## chalcopyrite copper gallium diselenide
r2SCAN results
B0: 70 GPa
lab value: bulk modulus 71 GPa (chalcopyrite)